According to LDA, HfV₄C₄P (I4/mmm) (remark: doubtful: it includes the strain energy of another functional's geometry) has a formation enthalpy of -0.24 eV atom⁻¹.